Calculated properties

the gas-phase dissociative ionization e⁻ + CH3CF3 → CH3CF2 + F⁺ + 2 e⁻ (parent molecule: 1,1,1-trifluoroethane) was studied in CCSD(T)//ωB97X-D3(BJ), where its reaction threshold energy from thermochemistry at 0 K equals 22.77 eV. Within ωB97M-V/SMD//B3LYP-D4 with no outer waters and a literature proton hydration energy, the aqueous equilibrium [MoO2(C4H4O6)(OH)(H2O)]⁻ ⇌ [MoO2(C4H3O6)(OH)(H2O)]²⁻ + H⁺ (ligand, in any protonation state: L-tartrate) (remark: this method missed its lab check; the method's mean absolute error on like measurements is 4.1 log units) is found to have an acid ionization constant (pK_a) at 25 °C of 1.8 and a standard Gibbs free energy of reaction at 25 °C of 10.1 kJ/mol. O interstitial in amorphous In-Ga-Zn-O (In:Ga:Zn = 1:3:2) (at a site where it rests at charge 0 as a peroxide ion, with O bonded to Zn at 1.98 Å, Zn at 2.07 Å, and O bonded to Ga at 1.85 Å, Ga at 2.13 Å, Fermi level at the conduction band minimum, against ½O2) was studied in HSE06 (relaxed in HSE06) (remark: a learned potential made the glass; not checked against measurements, and a related check on crystals missed; one site in one model; includes a lasting rearrangement of the glass), where its formation energy at charge -1 equals 0.02 eV and its formation energy at charge -2 equals -1.38 eV. Within ωB97X-D3(BJ), gaseous MoCpBr⁻ (doublet, anion of: bromo(cyclopentadienyl)molybdenum) is found to have a smallest molybdenum–carbon internuclear separation (central atom to ligand) of 2.165 Å, a longest Mo–C distance from the central atom to a ligand of 2.305 Å, a R_Mo–Br of 2.492 Å and a θ(Br-Mo-Cp) of 176 degrees. pseudomorphic Rh on Au(110) was studied in rev-vdW-DF2 (remark: the same calculation in r2SCAN+rVV10 missed its lab check on wetting; two layers have merged into one denser, buckled layer), where its energy cost per atom of growing monolayer 3 from strain-free bulk metal equals 0.23 eV. Within B2GP-PLYP-D3(BJ)//ωB97X-D3(BJ), the gas-phase dissociative ionization e⁻ + WO2(OMe)2 → WO2(OMe) + OCH3⁺ (rearranged) + 2 e⁻ (remark: not checked against measurements) is found to have a reaction threshold energy from thermochemistry at 0 K of 11.91 eV. Within DFT (r2SCAN), an H atom (neighbours Zn at 1.71 Å (which has 3 O), Zn at 1.82 Å (4 O), Zn at 2.12 Å (4 O); nearest O at 2.51 and 2.62 Å) at interstitial H (charge 0; as H on metal; nearest metals Zn at 1.7 Å, Zn at 1.8 Å, Zn at 2.1 Å, Zn at 3.0 Å and Zn at 3.1 Å) in amorphous oxide of In and Zn in the atomic ratio 1:5 (remark: a learned potential made the glass; the structure isn't a minimum in HSE06; this form is never the stable one in HSE06) is found to have a spin-up minus spin-down s-electron count in the atomic PAW sphere of 0.115 electrons. Within LC-ωPBE-D3(BJ)/SMD//B3LYP-D4, OH⁻-mediated Si–N bond breaking in the Si(NHSiH3)2(NH2)-NH2 cluster model of silicon nitride in water (microsolvated by 3 extra waters, 1 mol/L etchant, associative route) (remark: this method missed its lab check; the change with temperature is unreliable; ωB97M-V's Si-N barriers are far below those from measured etch rates) is found to have a log10 of the per-bond transition state theory rate in s⁻¹ at 80 °C in 1 M etchant of 1.7. Within transition-state theory on optB88-vdW//r²SCAN+rVV10, bis(ethylcyclopentadienyl)ruthenium adsorbed on a full inhibitor layer of butyltrihydroxysilane (bound by Si(nBu)(OH)3 + H* → SiC4H11O2* + H2O; 2.8 per nm²), less one molecule per cell, on amorphous SiO2 with 4.1 OH per nm² (1.45 nm² cell, gas at 10 Pa) (remark: not checked against measurements; one patch of a glass that a learned potential made; the slab has a lower form; with estimated vibrations) is found to have a log10 θ_eq of the intact molecule at 250 °C, neglecting reactions of -1.9. A substrate-free layer, 1.86 nm thick, parallel to the (111) plane of copper [Fm-3m] (9 atomic layers thick, top surface covered by an ordered nitrogen overlayer at 9 atoms nm⁻², T = 300 K, current ∥ [1-21]) was studied in RPBE on rescaled r²SCAN geometries (remark: not checked against measurements), where its ballistic electrical conductance per unit width with a rigid -0.2 eV shift of the Fermi level equals 21.2 G₀/nm, its ballistic electrical conductance per unit width with a rigid -0.1 eV shift of the Fermi level equals 21.4 G₀/nm, its ballistic electrical conductance per unit width with a rigid +0.1 eV shift of the Fermi level equals 19.9 G₀/nm and its ballistic electrical conductance per unit width with a rigid +0.2 eV shift of the Fermi level equals 18.4 G₀/nm. Within DFT (r2SCAN), magnesium oxide [Fm-3m] (fully relaxed (001)[110] shear deformation) is found to have a separation of the magnesium–oxygen neighbours most extended by the load when sheared to 17.5% strain of 2.188 Å, a separation of the magnesium–oxygen neighbours most extended by the load when sheared to 21% strain of 2.234 Å, a separation of the magnesium–oxygen neighbours most extended by the load when sheared to 24.5% strain of 2.295 Å, a separation of the magnesium–oxygen neighbours most extended by the load when sheared to 26.2% strain of 2.331 Å and a separation of the magnesium–oxygen neighbours most extended by the load when sheared to 28% strain of 2.374 Å. Li2AgAl [F-43m] was studied in r²SCAN + Boltzmann transport (remark: this method missed its lab check), where its intrinsic (phonon-limited) resistivity ρ at 295 K equals 6.62 μΩ cm, its intrinsic (phonon-limited) resistivity ρ at 373 K equals 8.67 μΩ cm and its intrinsic (phonon-limited) resistivity ρ at 673 K equals 16.3 μΩ cm. wurtzite GaN alloyed with Sc at 25% of the cation sites ((0001) film, ε_xx = ε_yy = +2%, single SQS cell (Ga36Sc12N48)) was studied in r²SCAN+rVV10 (remark: this method missed its lab check), where its ε_∞,⊥ equals 5.79 and its ε_∞ parallel to c equals 5.90. Within rev-vdW-DF2, coherently strained V on Rh(100) (remark: the same calculation in r2SCAN+rVV10 missed its lab check on wetting) is found to have a film growth energy per atom for ML 1 with unstrained bulk metal as the reference (negative sign = wetting) of -0.10 eV, a change in surface energy on adding the first monolayer, relative to the bulk metal of -0.22 J m-2 and an energy per film atom to move the first monolayer from on top of the substrate to just below its top layer of -1.15 eV. Within B2GP-PLYP-D3(BJ)//ωB97X-D3(BJ), gaseous MnCp2⁻ (singlet, anion of: bis(cyclopentadienyl)manganese) is found to have a ΔE_el (quintet − singlet) of 1.57 eV and an electronic energy of the septet relative to the singlet of 1.16 eV. Within LAK on r²SCAN geometries, an O atom (bonded to 2 In and 1 Ga; 2.80 Å from the defect) at an O vacancy holding one H (charge +1; as H on metal; the missing O was bonded to 1 In, 1 Ga and 1 Zn; nearest metals Ga at 1.8 Å, In at 2.1 Å, Zn at 2.4 Å, In at 3.2 Å and Zn at 3.3 Å) in amorphous phase of In-Ga-Zn-O with 4:2:3 cation stoichiometry (remark: such values missed their lab check; a learned potential made the glass) is found to have an oxygen-17 quadrupolar coupling C_Q of 4.33 MHz. Within RPBE//rev-vdW-DF2, the reaction H2O* + O* → 2 OH* on Al-terminated γ-TiAl(110) is found to have an activation barrier with respect to the separately adsorbed reactants of 0.02 eV. A Zn atom (bonded to 4 O; 3.08 Å from the defect) at an O vacancy (charge 0; the missing O was bonded to 2 In and 1 Zn; nearest metals Zn at 1.7 Å, In at 1.9 Å, In at 2.4 Å, Zn at 2.9 Å and Zn at 3.1 Å) in amorphous InGaZnO4 generated with a cooling rate of 270 K/ps was studied in DFT (r2SCAN) (remark: not checked against measurements; a learned potential made the glass; with the core hole its sign may differ), where its initial-state Zn 1s core-level binding energy shift relative to the Zn average in the defect-free film equals 0.26 eV and its initial-state Zn 1s core-level shift (CLS) from the same atom's binding energy in the pristine structure equals 0.10 eV. thermal ALD of CoAl on Al/Co-terminated CoAl(110) from Co2(CO)8, then Al(C2H5)3 (doses: 10 Pa for 2 s then 100 Pa for 10 s, with 5 s purges) was studied in a mean-field microkinetic model on RPBE//rev-vdW-DF2 (worse than guessing on published processes) (remark: this model missed its lab check; growth from the precursor alone may be false; the model has no sink for the precursor's carbon, so any that stays limits growth; unlimited, CVD-like growth from an endless supply of gas, off the film's composition, with solid C favoured), where its net Al gain per ALD cycle at a substrate temperature of 400 °C equals 7.3 atoms/nm² and its net Co gain per ALD cycle at a substrate temperature of 400 °C equals 160000 atoms/nm². Carbon in an interstitial position (C_i) in hafnium silicate [I41/amd] was studied in r²SCAN with HSE06 band edges (remark: a lower state may be missing; an unsure finite-size correction; the host's gap may be too narrow), where its ε(+2/+4) − E_v equals 2.96 eV and its E_c − ε(+2/+4) equals 4.28 eV. Within RPBE + defect scattering theory, nitrogen in an interstitial position (N_i) in rhodium [Fm-3m] is found to have a residual resistivity per atomic percent in the dilute limit of 2.26 μΩ cm per at.%. Within r²SCAN+rVV10, a 2-atom Ni cluster on Al(111) (lowest flat-lying form) is found to have a smallest Ni-Ni separation within the cluster of 2.43 Å, a d_min to surface Al of 2.23 Å, a μ_spin(cluster), Hirshfeld of 0.0 μB and a binding energy of the cluster to the surface, relative to the free cluster in the same frozen geometry (positive if bound) of 6.36 eV. HfCl4 + HI → HfCl3I + HCl (gas-phase protonolysis) was studied in transition-state theory with Eckart tunneling on PW6B95-D3(BJ)//ωB97X-D3(BJ) (remark: the same calculation in ωB97M-V missed its lab check on rates), where its log10(k_∞/cm³ molecule⁻¹ s⁻¹) at 100 °C equals -17.8, its log10(k_∞/cm³ molecule⁻¹ s⁻¹) at 200 °C equals -16.7, its log10(k_∞/cm³ molecule⁻¹ s⁻¹) at 300 °C equals -15.9 and its log10(k_∞/cm³ molecule⁻¹ s⁻¹) at 400 °C equals -15.4. Within detailed balance with unit sticking on RPBE//rev-vdW-DF2, Al(CH3)2F adsorbed on the Al-terminated Al3Ti(110) surface (remark: the same calculation in rev-vdW-DF2 missed its lab check on binding energies; some starts fell apart, so it may be short-lived) is found to have a log10 k_des (s⁻¹) at 200 °C of 12.1, a log10 k_des (s⁻¹) at 300 °C of 13.0 and a log10 k_des (s⁻¹) at 400 °C of 13.6. Within HSE06 on r²SCAN geometries, an O vacancy holding two H (charge +1; as two H on metals; the missing O was bonded to 1 In and 3 Zn; nearest metals Zn at 1.7 Å, In at 1.9 Å, Zn at 2.2 Å, Zn at 2.7 Å and In at 3.2 Å) in amorphous oxide of In and Zn in the atomic ratio 1:2 (remark: not checked against measurements; a learned potential made the glass; this form is never the stable one in HSE06) is found to have an In, Ga and H hyperfine-induced ESR width (SD of the full spectrum about its centre) of 32.0 mT, an RMS field spread σ_B of the whole In, Ga and H EPR hyperfine pattern about its center of gravity (largest single-nucleus contribution excluded) of 14.4 mT and a fractional spin participation ratio in a supercell of approximately 160 atoms of 0.060. an O vacancy near the amorphous SiO2/β-Ga2O3(-201) interface (1.0 Å into the β-Ga2O3 from interface 1, total charge 0, reaction: the O vacancy + H2 → 2 H on its cations) was studied in HSE06 + transition-state theory with a kT/h prefactor (remark: one path at one site in one model; not checked against measurements), where its log10 of the forward rate constant (s⁻¹) from the ZPE-corrected barrier at 125 °C equals -10.3, its log10 of the forward rate constant (s⁻¹) from the ZPE-corrected barrier at 400 °C equals -0.6, its log10 of the ZPE-corrected reverse rate constant in s⁻¹ at 125 °C equals -12.2 and its log10 of the ZPE-corrected reverse rate constant in s⁻¹ at 400 °C equals -1.7. Within optB88-vdW//rev-vdW-DF2, SiBr2N(CH3)2/t-MoSi2(112) (Si-terminated) (remark: the same calculation in rev-vdW-DF2 missed its lab check) is found to have a formation energy relative to CH4(g), NH3(g), SiH4(g), HBr(g) and H2(g) of -2.04 eV. Within BEEF-vdW on rescaled rev-vdW-DF2 geometries, one boron atom incorporated on the titanium sublattice of Ti5Si3 at 0.2 Å below the Si/Ti-terminated (0001) face (B shifts off the site during geometry optimization) (remark: the same calculation in rev-vdW-DF2 missed its lab check on pure metals) is found to have a formation energy of substitutional B at the Ti site relative to BH3(g) − 3/2 H2(g) and Ti(s) of 0.61 eV and a segregation energy E_seg with respect to the same type of site at a depth of 5.1 Å (negative if this site is favoured) of -1.71 eV. the gas-phase dissociation ZnEt(OSiH3) → Zn(OSiH3) + C2H5 was studied in ωB97M-V//ωB97X-D3(BJ) (remark: not checked against measurements), where its energy required to break the bond at T = 0 K equals 3.02 eV. the gas-phase reaction GaCl2(NEtMe) → GaCl(NEtMe) + Cl was studied in ωB97M-V//PBE0-D3(BJ) (remark: not checked against measurements), where its bond dissociation enthalpy, ΔH_298 equals 422.6 kJ/mol, its Gibbs free energy of reaction at 298 K and 1 bar equals 383 kJ/mol, its Gibbs free energy of reaction at 500 K and 1 bar equals 356 kJ/mol and its Gibbs free energy of reaction at 700 K and 1 bar equals 328 kJ/mol. Tungsten in an interstitial position (W_i) in 4H-silicon carbide (4H polytype, neutral charge state, defect concentration 1 × 10²⁰ cm⁻³, directionally averaged) was studied in r²SCAN + T-matrix and Boltzmann transport (remark: this method missed its lab check), where its lattice thermal conductivity κ_L at 200 K equals 144 W/(m·K), its lattice thermal conductivity κ_L at 400 K equals 80.7 W/(m·K) and its lattice thermal conductivity κ_L at 600 K equals 61.0 W/(m·K). Platinum in an interstitial position (Pt_i) in silicon-I (charge +1, spin 1/2, about C2h symmetry, nucleus: Si with 4 Si at 2.32 to 2.58 Å and 1 Pt at 2.39 Å, with the most spin, mean of 2 alike) was studied in PBEsol on HSE06 geometries (remark: probably depends on the cell's size; the isotropic part lacks core polarization), where its A_iso(²⁹Si) equals -8.50 MHz and its axial spin-dipolar term b of the ²⁹Si A-tensor (A∥ = a_iso + 2b) equals -8.04 MHz.